Computed values

compound & symmetry & method & optical absorption edge at 1 μm⁻¹ (direct transitions only) [eV] & computed onset–gap separation (E$_{onset}$ − E$_{gap}$) [eV] & optical absorption edge at 10 μm⁻¹ (direct transitions only) [eV] & direct absorption coefficient at 589 nm [per μm] & ideal solar cell efficiency for a 0.5 μm thick absorber with direct absorption only [%] \\
\hline
trigonal La$_3$CoGa$_2$O$_9$ & P$\bar{3}$m1 & r2SCAN+U shifted to the HSE06 gap & 4.37 & 0.27 & 4.96 & 0.00 & 0.0 \\